Computed values

A substitutional Ca atom (Ca_C) in C (space group No. 227) (neutral, 1e20 defects/cm³, 300 K, relaxation-time approximation) was studied in r²SCAN + T-matrix and Boltzmann transport (remark: this method missed its lab check; rough, as its electronic state depends on the k-points; sensitive to a small gap between the defect's levels), where its upper cutoff frequency for 50% of the cumulative phonon thermal conductivity equals 4.7 THz and its phonon mean free path at 50% cumulative thermal conductivity equals 1300 nm.